Q: What does DFT-r2SCAN give for As3 Ga4 Sb1 in R3m?
A: The heat of formation is -0.37 eV atom⁻¹.